Q: What does r2SCAN meta-GGA give for an O atom (bonded to 1 Ga and 2 Zn; 3.96 Å from the defect) at an O vacancy holding one H (charge -1; as H on metal; the missing O was bonded to 1 In, 1 Ga and 2 Zn; nearest metals Ga at 2.0 Å, In at 2.1 Å, Zn at 2.3 Å, Zn at 2.4 Å and In at 3.6 Å) in amorphous form of InGaZnO₄ (remark: not checked against measurements; a learned potential made the glass; it may ionize in a larger cell; metals trap two of the electrons, and in HSE06 such forms are almost never as stable as charge +1; without the cell's charged background, about 0.2 eV higher per unit of positive charge; with the core hole its sign may differ)?
A: The initial-state O 1s core-level shift (CLS) from the mean O binding energy in the defect-free film is -0.24 eV and the O 1s binding energy shift without final-state effects, relative to the same atom in the absence of the defect is -0.03 eV.